{"compound": "InGaZnO4 (amorphous)", "system": "O atom (bonded to 2 In, 1 Ga and 1 Zn; 3.55 Å from the defect) at an O vacancy holding one H (charge +1; as H on metal; the missing O was bonded to 1 In and 3 Ga; nearest metals Ga at 2.0 Å, Ga at 2.3 Å, Ga at 2.4 Å, In at 2.5 Å and Ga at 3.7 Å)", "method": "HSE06 on r2SCAN geometries", "remark": "such values missed their lab check; a learned potential made the glass", "quadrupole coupling C_Q of ¹⁷O [MHz]": -3.15}